In the lab, SiC (cubic, F-43m) shows a smallest direct gap of 6.0 eV (300 K). We ran HSE06 on SiC (P3m1) and found that its computed direct band gap is 3.52 eV.